Computed values

[ωB97X-D3(BJ)] product complex of the gas-phase silylation Co(Me-amd)2 + SiH4 → Co(Me-amd)(SiH3) + HMe-amd, quartet; HMe-amd: N,N'-dimethylacetamidine, Me-amd: N,N'-dimethylacetamidinate: entropy at 298 K and 1 bar relative to the separated reactants = -122.1 J/(mol K), total Hirshfeld charge on the first reactant's atoms = 0.18 e, net spin population on the first reactant's atoms = 2.91
[ωB97X-D3(BJ)] gas-phase complex formed between NbBr₅ and CH₃CH(CH₃)OH before protolysis releases HBr and leaves Nb(CH₃CH(CH₃)O)Br₄, in the singlet electronic state: entropy at 298 K and 1 bar relative to the separated reactants = -168.3 J/(mol K), total Hirshfeld charge on the first reactant's atoms = -0.19 e
[ωB97X-D3(BJ)] intermediate of the gas-phase ligand exchange Ir(acac)(CO)2 + TiCl4 → IrCl(CO)2 + Ti(acac)Cl3, singlet, with both the old and the new bonds; acac: acetylacetonate: entropy at 298 K and 1 bar relative to the separated reactants = -178.9 J/(mol K), total Hirshfeld charge on the first reactant's atoms = 0.30 e
[ωB97X-D3(BJ)] reactant complex (RC) of the protolysis Ta(OH)₃I₂(g) + H₂O(g) → Ta(OH)₄I(g) + HI(g), in the singlet electronic state: entropy at 298 K and 1 bar relative to the separated reactants = -134.5 J/(mol K), total Hirshfeld charge on the first reactant's atoms = -0.18 e
[ωB97X-D3(BJ)] reactant complex (RC) of the protolysis Ta(CH₃)₃Cl₂(g) + HBr(g) → Ta(CH₃)₃BrCl(g) + HCl(g), in the singlet electronic state: entropy at 298 K and 1 bar relative to the separated reactants = -110.7 J/(mol K), total Hirshfeld charge on the first reactant's atoms = -0.01 e
[ωB97X-D3(BJ)] the reactant complex of the gas-phase protolysis Al(C2H5)2(CH3O) + CH3OH → Al(C2H5)(CH3O)2 + C2H6, singlet: entropy at 298 K and 1 bar relative to the separated reactants = -164.8 J/(mol K), total Hirshfeld charge on the first reactant's atoms = -0.26 e
[ωB97X-D3(BJ)] an intermediate of the gas-phase insertion AlCl3 + GeH2 → Al(GeH2Cl)Cl2, singlet, with both the old and the new bonds: entropy at 298 K and 1 bar relative to the separated reactants = -146.6 J/(mol K), total Hirshfeld charge on the first reactant's atoms = -0.14 e